Simulation summary

Q: What does DFT (LDA) give for TiVGe (I4/mmm, no. 139)?
A: The density of states within about 0.2 eV of the Fermi level is 0.604 states/eV per atom.

Q: What does HSEsol give for rocksalt TaC (+3% strain applied along the [110] axis)?
A: The density of states within about 0.2 eV of the Fermi level is 0.253 states/eV per atom, the mean Fermi velocity is 11.70 10⁵ m/s and the uniaxial stress, positive in tension is 15.60 GPa.

Q: What does DFT (LDA) give for PdAu2In (P4/mmm)?
A: The density of states within about 0.2 eV of the Fermi level is 0.453 states/eV per atom and the mean Fermi velocity is 6.728 10⁵ m/s.

Q: What does DFT-HSE06 give for TaZrMo2P4 (Amm2, no. 38)?
A: The density of states within about 0.2 eV of the Fermi level is 0.237 states/eV per atom.

Q: What does DFT-PBEsol give for Nb4C2SnS (P-6m2, no. 187)?
A: The density of states within about 0.2 eV of the Fermi level is 0.448 states/eV per atom, the shear modulus (Hill average) is 98.21 GPa, the Young's modulus (Hill average) is 251.6 GPa, the elastic constant C11 is 307.1 GPa, the elastic constant C12 is 108.2 GPa and the elastic constant C13 is 147.0 GPa.

Q: What does WC give for IrIn6 (P4/mmm) (at 4 GPa) (remark: doubtful)?
A: The density of states within about 0.2 eV of the Fermi level is 0.467 states/eV per atom.

Task: estimate the MGGAC result for B27 TiSi (biaxial ε_∥ = +0.5%, (001) plane).
Answer: density of states within about 0.2 eV of the Fermi level 0.261 states/eV per atom

Q: What does DFT-PBEsol give for AuMgCuZn (F-43m)?
A: The density of states within about 0.2 eV of the Fermi level is 0.260 states/eV per atom, the mean Fermi velocity is 12.63 10⁵ m/s, the elastic constant C11 is 110.4 GPa, the elastic constant C12 is 115.6 GPa, the elastic constant C44 is 82.13 GPa and the Drude plasma energy (mean over directions) is 8.621 eV.

Q: What does optB88-vdW give for D022 VNi3 (I4/mmm, no. 139)?
A: The density of states within about 0.2 eV of the Fermi level is 0.684 states/eV per atom and the mean Fermi velocity is 2.693 10⁵ m/s.

Task: estimate the DFT-PBEsol result for MnSnAl (P42/mmc) (on the lattice of MnGaAl).
Answer: density of states within about 0.2 eV of the Fermi level 0.599 states/eV per atom, spin polarisation near the Fermi level 14.19 % and largest spin moment on one atom 1.282 μB

Task: estimate the r2SCAN+rVV10 result for Zn2NiCu (P4/mmm, no. 123).
Answer: density of states within about 0.2 eV of the Fermi level 0.372 states/eV per atom and mean Fermi velocity 7.126 10⁵ m/s

Q: What does DFT-HSE06 give for Y2PdSn3 (Cm, no. 8) (fixed Ca2PdSn3 cell) (remark: doubtful: a control may not isolate what it is meant to, or may not be quite as described)?
A: The density of states within about 0.2 eV of the Fermi level is 0.406 states/eV per atom.

Q: What does HSE06+D3(BJ) give for IrSnSe4 (C2/m, no. 12) (biaxial ε_∥ = -1.6%, (100) plane)?
A: The density of states within about 0.2 eV of the Fermi level is 0.412 states/eV per atom, the energy relative to the unstrained cell is 6.329 meV/atom and the mean in-plane stress, positive in tension is -2.930 GPa.

Q: What does r2SCAN+rVV10+SOC give for BaGa3Al (I4mm, no. 107)?
A: The density of states within about 0.2 eV of the Fermi level is 0.267 states/eV per atom.

Task: estimate the DFT-r2SCAN result for Pb2GeSi7 (Imm2, no. 44).
Answer: density of states within about 0.2 eV of the Fermi level 0.044 states/eV per atom

Q: What does AM05 give for Ti2Ru3AgAl2 (I-4m2)?
A: The density of states within about 0.2 eV of the Fermi level is 0.409 states/eV per atom.

Q: What does MS1 give for IrCuAl2 (Cmme)?
A: The density of states within about 0.2 eV of the Fermi level is 0.080 states/eV per atom.

Task: estimate the DFT-r2SCAN result for Ti4Cd3Hg (I4/mmm).
Answer: density of states within about 0.2 eV of the Fermi level 0.601 states/eV per atom, spin polarisation near the Fermi level 31.01 % and largest spin moment on one atom 1.080 μB

Task: estimate the OFR2 result for Ta2Ti2GeSi (P4mm, no. 99).
Answer: density of states within about 0.2 eV of the Fermi level 0.544 states/eV per atom

Task: estimate the DFT-HSE06 result for MgCo2In (Fm-3m, no. 225).
Answer: density of states within about 0.2 eV of the Fermi level 0.303 states/eV per atom and mean Fermi velocity 7.362 10⁵ m/s

Task: estimate the DFT-PBEsol result for MnPt8 (I4/mmm, no. 139) (+4.5% [100]/[001] shear strain).
Answer: density of states within about 0.2 eV of the Fermi level 1.190 states/eV per atom, spin polarisation near the Fermi level 26.61 %, largest spin moment on one atom 3.611 μB, energy relative to the unstrained cell 10.53 meV/atom and shear stress 5.090 GPa

Task: estimate the DFT-PBEsol result for Ta2CrMn2Re (C2/m, no. 12).
Answer: density of states within about 0.2 eV of the Fermi level 1.292 states/eV per atom, spin polarisation near the Fermi level 1.04 %, shear modulus (Hill average) 89.78 GPa, Young's modulus (Hill average) 241.8 GPa, largest spin moment on one atom 0.982 μB and Poisson's ratio (Hill average) 0.347

Task: estimate the rSCAN result for Nb4ZnGeC2 (P-6m2, no. 187).
Answer: density of states within about 0.2 eV of the Fermi level 0.404 states/eV per atom

Task: estimate the HISS result for MoRu3Co2 (P-6m2, no. 187).
Answer: density of states within about 0.2 eV of the Fermi level 0.501 states/eV per atom, spin polarisation near the Fermi level -20.23 % and largest spin moment on one atom 2.436 μB

Q: What does LAK give for IrAl2 (P-62m, no. 189)?
A: The density of states within about 0.2 eV of the Fermi level is 0.215 states/eV per atom.

Q: What does DFT-r2SCAN give for Nb2GaC MAX phase (P63/mmc) (+1.2% biaxial strain in the (11-20) plane)?
A: The density of states within about 0.2 eV of the Fermi level is 0.424 states/eV per atom, the energy relative to the unstrained cell is 4.465 meV/atom and the mean in-plane stress, positive in tension is 4.155 GPa.

Task: estimate the WC result for Ti3Ge (Pm-3m, no. 221).
Answer: density of states within about 0.2 eV of the Fermi level 1.292 states/eV per atom

Q: What does DFT-PBEsol give for PbGe7 (Pmm2, no. 25)?
A: The density of states within about 0.2 eV of the Fermi level is 0.076 states/eV per atom, the shear modulus (Hill average) is 36.52 GPa, the Young's modulus (Hill average) is 90.69 GPa, the Poisson's ratio (Hill average) is 0.242, the longitudinal speed of sound in a polycrystal is 4.234 km/s and the transverse speed of sound in a polycrystal is 2.471 km/s.

Task: estimate the DFT-PBEsol result for Y2Pt2Au (Immm, no. 71) (remark: doubtful: the average over energy may be far from the value at the Fermi level itself, and can even change the other way).
Answer: density of states within about 0.2 eV of the Fermi level 0.474 states/eV per atom

Task: estimate the mBEEF result for BeCu2GeTe4 (I-42m, no. 121) (fixed BeCu2SiTe4 cell).
Answer: density of states within about 0.2 eV of the Fermi level 0.097 states/eV per atom

Task: estimate the DFT-r2SCAN result for Ir2AgZn3 (Cmmm, no. 65).
Answer: density of states within about 0.2 eV of the Fermi level 0.189 states/eV per atom

Q: What does DFT (LDA) give for CuMgAs (P63mc, no. 186)?
A: The density of states within about 0.2 eV of the Fermi level is 0.092 states/eV per atom.